Computed values

An O atom (neighbours Ga at 1.92 Å (which has 4 O), Zn at 1.97 Å (4 O), In at 2.13 Å (5 O), Zn at 2.25 Å (5 O); 2.48 Å from the defect) at an O vacancy (charge 0; the missing O was bonded to 3 In and 1 Ga; nearest metals Ga at 1.8 Å, In at 2.0 Å, In at 2.3 Å, In at 2.6 Å and Ga at 3.6 Å) in InGaZnO4 with an amorphous structure (1 eV broadening, energy scale calibrated to ZnO's measured peak) was studied in r2SCAN with half a core hole (remark: such values missed their lab check; a learned potential made the glass; it may ionize in a larger cell), where its O K-edge onset energy (σ = 0.25 Mb) equals 531.31 eV, its O K-edge XAS centroid (528–548 eV) equals 538.73 eV, its O K-edge XAS peak position (1st of 3 peaks) equals 532.3 eV, its photon energy of O K-edge absorption peak 2 of 3 equals 534.5 eV and its energy of the 3rd of 3 absorption maxima at the oxygen K edge equals 541.0 eV.
Within r2SCAN+rVV10, a C atom (in C7H5CoO2; bonded to O and Co) of reacted CoCp(CO)2 (inserted into a surface Si-O bond) on dried a-SiO2 slab with a free OH coverage of 1.4 nm⁻² and strained Si exposed at the surface (coverage 0.69 per nm²) (remark: one small patch, and a learned potential made the glass; the surface is metastable, as it has a lower form; other products may be lower) is found to have a bond length d(C-O) of 1.15 Å, a bond length d(C-Co) of 1.71 Å and a height above the topmost non-hydrogen atom of the adsorbate-free surface of 0.6 Å.